DFT results

Formula & Space group & Case & Theory & Result & experimental value \\
\hline
L12 FeNi$_3$ & Pm-3m & - & PBEsol & longitudinal wave velocity of the polycrystalline aggregate 6.390 km s⁻¹; polycrystalline shear wave velocity 3.478 km s⁻¹; Debye characteristic temperature from elastic data 525.5 K & FeNi3 (phase not stated): Debye temperature = 400 K (calorimetric, approximate value, specific heat) \\
Pt4Se3STe4 & - & sheet & PBE & orientationally averaged effective hole mass (harmonic average) 1.039 m_e & - \\